Calculations on triclinic TiTa2NbO8 (space group P-1, #2) with MACE-MPA-0 (machine-learned potential) (remark: doubtful: the cell and its end members may not have kept one structure) yield an energy of mixing from NbTi3O8 and NbTa3O8 in the C2/m structure of -24.21 meV/atom.